At the harmonic transition-state theory on r2SCAN+rVV10//rev-vdW-DF2 level, the reaction Ti(N(CH3)2)2Cl2* → Ti(CH3NCH2)(N(CH3)2)Cl2* + H* on N/Ti-terminated TiN(100) (remark: the same calculation in rev-vdW-DF2 missed its lab check on barriers; the barrier may be too low, as DFT didn't follow the whole path) shows a log10 of the rate constant of the forward reaction in s⁻¹ at 200 °C of -4.2, a log10 of the rate constant of the forward reaction in s⁻¹ at 300 °C of -1.0, a log10 of the rate constant of the forward reaction in s⁻¹ at 400 °C of 1.3, a log10 of the reverse reaction rate per site in s⁻¹ at unit coverages and 300 °C of 5.0 and a log10 of the reactive sticking coefficient at 300 °C of 0.0.

According to r²SCAN, GeLi2Zn in P6_3/mmc (r²SCAN geometry) has a mean Fermi velocity vF of 7.54 ×10⁵ m/s.